DFT results

With rev-vdW-DF2, we obtain for NaCuBi$_{2}$O$_{2}$S$_{2}$ (space group P$\bar{4}$m2) (remark: without LO-TO splitting) a top optical phonon of 430 cm-1.

With GGA-PBEsol, we obtain for Cs$_{2}$LiRhF$_{6}$ (space group Fm$\bar{3}$m) (remark: without LO-TO splitting) a top optical phonon of 487 cm-1.

Calculations on Sr$_{2}$CuZn$_{2}$Sb$_{3}$ (space group P6$_{3}$/mmc) (at 1.5 GPa) with MACE-MPA-0+D3(BJ) (machine-learned potential) yield a volume of 25 Å³/atom.

Calculations on Ba3In2Bi4 (space group C2/m) with r²SCAN yield an energy of formation of -0.8 eV/atom.

Calculations on VTaNbN3 (space group P3m1) with DFT-LDA (remark: doubtful: it includes the strain energy of another functional's geometry) yield an energy of formation of -1.6 eV/atom.

With LAK, we obtain for Mg$_{5}$HgS$_{4}$Se$_{2}$ (space group P3m1) (-4.5% (11$\bar{2}$0) biaxial strain) a calculated band gap of 1.7 eV.

With r²SCAN, we obtain for ordered K0.5Rb2.5AuBr2 (space group C2/m, monoclinic) an elastic Debye temperature of 124.5 K.

Calculations on CeGa (space group Cmcm) with PBEsol+D3(BJ) yield a net moment of 0.4 μB/atom.